First-principles data

(La_Hf, V_O) defect pair at the 180° domain wall parallel to (110) in the polar orthorhombic Pca2₁ phase of Hf0.5Zr0.5O2, with the tetragonal pattern reversed and the polar layers in register, cations ordered in planes that alternate along c, charge +1, defect at (0, 0, 0) and (0.25, -0.25, -0.25) of the non-polar parent's cell, 3-fold O site, one defect per 74 Å² of wall by r2SCAN on r2SCAN+rVV10 geometries (remark: not checked against measurements; the defect changes its form as the wall passes; uncorrected for its images' field, which can attract the wall) -> magnitude of the defect energy difference between the two domains 0.254 eV
(La_Hf, V_O) defect pair at the 180° domain wall parallel to (100) in the polar orthorhombic Pca2₁ phase of HfO2, with the tetragonal pattern reversed and the polar layers in register, charge +1, defect at (0, 0, 0) and (-0.25, -0.25, 0.25) of the non-polar parent's cell, 3-fold O site, one defect per 51 Å² of wall by r2SCAN on r2SCAN+rVV10 geometries (remark: not checked against measurements; uncorrected for its images' field, which can attract the wall) -> magnitude of the defect energy difference between the two domains 0.002 eV
180° domain wall on (010) in ferroelectric orthorhombic Pca2_1 Hf0.5Zr0.5O2 with Y substituted for Hf at the wall, with the tetragonal pattern kept and the polar layers in register, cations ordered in planes that alternate along c, at -2% biaxial strain across the polar axis, charge -1, defect at (0, 0, 0) of the non-polar parent's cell, one defect per 53 Å² of wall by LDA on r2SCAN+rVV10 geometries (remark: not checked against measurements; uncorrected for its images' field, which can attract the wall) -> magnitude of the defect energy difference between the two domains 0.007 eV